crystal  symmetry  system  method  remark  substitutional energy [eV]
Ta2Co  I4/mcm  Ni substituting for Co, 1 in 8  HSE06 hybrid DFT  -  -0.6
hexagonal dipotassium diselenide  P6̄2m, hexagonal  Cs_K (site 1 of 2), 1 in every 18 substituted  DFT (PBEsol)  -  0.1
Sr5Ag2Zn  Fmmm  K substituting for Sr (9-fold site), 1 in 20  r2SCAN meta-GGA  -  0.7
rhombohedral Ca₂Pt₃Sn  R3̄m, rhombohedral  Au_Pt, 1 in every 12 substituted  r²SCAN+rVV10  -  0.7
Pd9Al2Bi  P4/mmm  Sn substituting for Bi, 1 in 4  MS-PBEl  doubtful: it includes the strain energy of another functional's geometry  -0.9
1T-tantalum disulfide  -  Ga_Ta, 1 in every 9 substituted  rVV10  -  1.8
monoclinic AsP₃  Cm, monoclinic  Sb_As, 1 in every 12 substituted  r²SCAN+rVV10+SOC  -  0.3
HfZr5TiN7  Cm  C substituting for N (site 6 of 7), 1 in 21  HSE06 hybrid DFT  -  1.3
L12 TaRh₃  -  Sr_Ta, 1 in every 8 substituted  DFT (PBEsol)  doubtful  3.3
Fe14AlSi  P4/mmm  Ni substituting for Fe (site 3 of 5), 1 in 28  DFT (PBEsol)  -  0.4
CrPtPd6  P4/mmm  Ag substituting for Pt, 1 in 4  rev-vdW-DF2  doubtful: it includes the strain energy of another functional's geometry  0.0
cubic YPtPdIn  F4̄3m, cubic  Cu_Pt, 1 in every 8 substituted  HSE06 hybrid DFT  -  1.6
L10 VRh  -  Co_Rh, 1 in every 16 substituted  DFT (PBEsol)  -  0.5
indium antimonide  -  Zr_In, 1 in every 16 substituted  HSE06 hybrid DFT  doubtful: it includes the strain energy of another functional's geometry  1.0
triclinic Cd₇S₆Se  P1, triclinic  Hg_Cd (site 4 of 7), 1 in every 14 substituted  LAK  doubtful: it includes the strain energy of another functional's geometry  1.8
rhombohedral TiNb₃C₂N₂  R3m, rhombohedral  Se_C (next to 3 Nb and 3 Ti), 1 in every 8 substituted  DFT-LDA  doubtful: it includes the strain energy of another functional's geometry  2.5
Ba2ScSbO6  Fm-3m  Ge substituting for Sb, 1 in 4  r2SCAN meta-GGA  -  2.0
cubic YRuGa₃  Pm3̄m, cubic  Al_Ga (14-fold site), 1 in every 18 substituted  HSE06 hybrid DFT  -  0.3
HfZrAsP  P-6m2  S substituting for P, 1 in 8  r2SCAN meta-GGA  -  -0.1
Zr2PtPdCu2In2  P-4m2  Ni substituting for Cu (site 1 of 2), 1 in 8  DFT-LDA  doubtful: it includes the strain energy of another functional's geometry  0.0
rhombohedral Ca₄IrO₆  R3̄c, rhombohedral  In_Ir, 1 in every 4 substituted  optB88-vdW  doubtful: it includes the strain energy of another functional's geometry  -0.7
ferroelectric LiTaO3  R3c  Si substituting for O, 1 in 24  HSE06 hybrid DFT  -  9.4
Rh3Ga4  R-3m  Au substituting for Rh (14-fold site), 1 in 12  r2SCAN meta-GGA  -  1.3
tetragonal Zr₄NbAu₃  P4/mmm, tetragonal  W_Nb, 1 in every 4 substituted  DFT (PBEsol)  -  0.0